Calculations on an N atom (in C9H17HfN2; bonded to 2 C and Hf) of reacted HfCp(NMe2)3 (split into C9H17HfN2 (on Mo and O) and C2H6N (on Mo)) on Mo(110), with half a layer of O in threefold hollows (2×1) (coverage 0.89 per nm²) with r2SCAN on r2SCAN+rVV10 geometries (remark: other products may be lower; the hole is probably overscreened in this small cell) yield an atoms-in-molecules (AIM) charge on N with the core vacancy present and its charge counted of -1.18 e and an adsorbate Bader electron gain in the core-hole state (overstates charge transfer) of 0.53.
With RPBE, we obtain for substitutional Ta on the Sc site at the Σ5 (210)[001] symmetric tilt grain boundary in L1₂-ordered Al$_3$Sc (1.12 nm² per solute atom) (remark: not checked against measurements) a Rice-Wang change in cleavage work per impurity atom (negative when embrittling), impurity at its minimum-energy site on either cleaved surface of -0.19 eV.
With LAK on r2SCAN geometries, we obtain for 4H-SiC (P63mc) with a substitutional B concentration of 3.0×10²¹/cm³ (6.25% of Si lattice sites) (neutral dopant in a periodic supercell, hexagonal site with 4 C neighbors, undoped r2SCAN lattice parameters, 3m site symmetry, without SOC) (remark: the same calculation in HSE06 missed its lab check; another form is close in energy, and other methods may prefer it) a computed energy gap change due to doping, between the band edges of host character of -0.090 eV.
With a collision-limit estimate on CCSD(T)//PBE0-D3(BJ), we obtain for the gas-phase reaction RhCp(CO)(py) → RhCp(CO) + pyridine (py: pyridine) (remark: not checked against measurements; a ground state's spin is unsure) an upper limit of log10 k∞ (k∞ in s⁻¹) at 200 °C of 1.3, an upper limit of log10 k∞ (k∞ in s⁻¹) at 300 °C of 4.3 and an upper limit of log10 k∞ (k∞ in s⁻¹) at 400 °C of 6.5.
Calculations on the reaction H* + H* → H2(g) (recombinative desorption) at two bonded surface atoms (Ge-H and Ge-H) on H-covered Ge(110) (1.36 nm² cell) with transition-state theory on HSE06-D3(BJ)//r2SCAN+rVV10 (remark: r2SCAN+rVV10 missed its lab check on barriers) yield a log10(k/s⁻¹) at 300 °C of -7.7, a log10(k/s⁻¹) at 400 °C of -4.5 and a log10(k/s⁻¹) at 500 °C of -2.1.
With r²SCAN, we obtain for an O atom (bonded to 1 In, 1 Ga and 1 Zn; 3.62 Å from the defect) at interstitial H (charge -1; as a hydroxyl; nearest metals Ga at 2.4 Å, Zn at 2.7 Å, Ga at 2.9 Å, In at 3.1 Å and In at 3.2 Å) in a-InGaZnO (In:Ga:Zn = 1:3:2) (remark: not checked against measurements; a learned potential made the glass; metals trap two of the electrons, and in HSE06 such forms are almost never as stable as charge +1; includes a lasting rearrangement of the glass; without the cell's charged background, about 0.2 eV higher per unit of positive charge; with the core hole its sign may differ) an initial-state O 1s core-level binding energy shift relative to the O average in the defect-free film of 0.26 eV and a defect-induced initial-state shift in the O 1s binding energy of the same atom of 0.01 eV.
With ωB97X-D3(BJ), we obtain for gaseous RhCp(PH3) (name: (cyclopentadienyl)(phosphine)rhodium) (remark: a ground state's spin is unsure) a q$_{Hirshfeld}$(Rh) of 0.12 e, a Hirshfeld charge of the cyclopentadienyl ligand of -0.20 e, a Hirshfeld charge on PH3 of 0.07 e, a Hirshfeld spin population ρ$_{spin}$(Rh) of 1.51, a Hirshfeld ρ$_{spin}$(Cp) of 0.38 and a Hirshfeld ρ$_{spin}$(PH₃) of 0.11.
Calculations on a Zr atom (bonded to 4 Cl and H) of intact adsorbed ZrCl4 on silicon (100) surface in the 2×1 reconstruction with one hydrogen atom bonded to each dimer atom (adsorbate coverage of 0.85 per nm²) with HSE06 ΔSCF on r2SCAN+rVV10 geometries (remark: not checked against measurements; less sure, as electrons probably drifted into a level that the hole pulls down; less sure for a transition metal in a compound) yield a Zr 3d5/2 core-level shift with respect to Zr bound to 4 Cl atoms in gaseous ZrCl$_4$ of -1.87 eV.
With ωB97M-V//ωB97X-D3(BJ), we obtain for the gas-phase dissociation CF3CH=CF2 → CF3CCF2 + H (parent molecule: 1,1,3,3,3-pentafluoropropene) (remark: not checked against measurements) a BDE at 0 K of 5.08 eV.
With r2SCAN+rVV10//rev-vdW-DF2, we obtain for the adsorption complex of cyclo[CH$_2$CH$_2$CH$_2$CH$_2$CH] on the (011) plane of MnP-type RhSi terminated by Si atoms (b the shortest axis, c the longest) (remark: the same calculation in rev-vdW-DF2 missed its lab check) a reaction energy of formation from gaseous CH$_4$ and gaseous H$_2$ of 3.29 eV.
Calculations on the gas-phase dissociation AlMeBr⁻ → AlBr + CH3⁻ with ωB97M-V//ωB97X-D3(BJ) (remark: not checked against measurements) yield an E$_{diss}$ at 0 K of 3.00 eV.
Calculations on a lithium interstitial (Li$_{\mathrm{i}}$) in bixbyite indium oxide (charge state +1) with GGA-PBEsol yield an on-site IFC of Li (softest axis) of 3.7 eV/Å², an intermediate principal value of the onsite force-constant tensor Φ$_{ii}$ of the lithium atom of 7.6 eV/Å² and a largest eigenvalue of the on-site force-constant matrix of Li of 9.5 eV/Å².